First-principles data

M08-SO gives HgInSbS (Cm) a calculated band gap of 1.22 eV.

HSE06 gives SrCuGe3 (I4mm) (at the lattice parameters of SrPtGe3) a calculated band gap of 0.00 eV.

r²SCAN gives rhombohedral potassium niobate (R3m) ((10-10)-plane biaxial strain: -0.5%) a calculated band gap of 2.58 eV.

B3LYP predicts that bismuth selenobromide (BiSeBr) (P2_1/m) has a calculated band gap of 2.34 eV. When BiSeBr (Pnma) is measured, the optical gap is 1.5 eV (light polarised E parallel to c).

MGGAC gives B19 VPt (Pmma) (+1.6% uniaxial strain along [010]) a calculated band gap of 0.00 eV.

HISS predicts that V6Mo3Al2Zn (Immm) has a calculated band gap of 0.00 eV.

PBEsol+SOC predicts that MnNi3 (R-3m) has a calculated band gap of 0.00 eV. In the lab, MnNi3 (ordered fcc, Pm-3m) shows a band gap of 0 eV (metallic, no gap).

WC gives Pb3Ge5 (Amm2) ((010)-plane biaxial strain: +1.5%) a calculated band gap of 0.00 eV.